Calculated properties

## rhombohedral Al7Ag in R-3m, no. 166
GGA-PBE results
DOS within ~0.2 eV of EF: 0.386 states/eV per atom

## CaCN2 in R-3m, -1.2% uniaxial strain along [11-20]
GGA-PBE results
theoretical minimum direct band gap: 4.287 eV

## AgInTe2 in R-3m
HSEsol results
theoretical band gap Eg: 0.00 eV
experiment: AgInTe2 (I-42d): band gap = 1.0 eV

## tetragonal NbGaPb2O6 in P4/mmm, no. 123, on the lattice of Pb2InNbO6
AM05 results
theoretical minimum direct band gap: 1.496 eV

## monoclinic NiCoFe2 in P2/m, no. 10
LDA results
DOS within ~0.2 eV of EF: 0.947 states/eV per atom
average band velocity magnitude at EF: 2.800 10⁵ m/s
spin polarization around the Fermi energy: -67.29 %
maximum local spin moment: 2.683 Bohr magnetons

## monoclinic W4S5Se3 in Pm, no. 6
GW (G₀W₀@PBE) results
theoretical band gap Eg: 1.22 eV

## rock-salt lanthanum monosulphide in Fm-3m, no. 225
AM05 results
DOS within ~0.2 eV of EF: 0.564 states/eV per atom
average band velocity magnitude at EF: 6.986 10⁵ m/s

## Ga3P2As in P3m1, +4.5% shear strain between [11-20] and [0001]
LDA results
theoretical minimum direct band gap: 1.042 eV

## cubic plumbous oxide in Fm-3m, no. 225
PBE+U results
compression modulus: 84 GPa
experiment: PbO (phase not stated): bulk modulus = 23.1 GPa

## SrCaPI in Pmm2
GW (G₀W₀@PBEsol) results
theoretical band gap Eg: 1.73 eV

## monoclinic AlGa2Sb3 in C2/m, no. 12, +2% biaxial strain in the (001) plane
r²SCAN results
maximum first-shell bond length around antimony: 3.202 Å
out-of-plane strain normal to (001): -1.239 %

## PbSi4CGe4 in R3m
MS2 results
theoretical band gap Eg: 0.00 eV